Simulation summary

Compound & Space group & Functional & Result \\
\hline
orthorhombic Sr$_{4}$Pd$_{3}$Zn & #25 & r2SCAN & reflection dip wavelength λ$_{dip}$ 410 nm; reflectance R(λ$_{dip}$) 40 % \\
rhombohedral Pm$_{6}$TcO$_{12}$ & #148 & r²SCAN shifted to the HSE06 gap & long-wavelength limit of the optical refractive index n$_{∞}$ 2.19; ε$_{inf}$ 4.78; 589 nm refractive index 2.27; long-wavelength refractive-index anisotropy 0.059; Δn(589 nm) 0.052; direct absorption onset at α = 1 μm⁻¹ 1.69 eV \\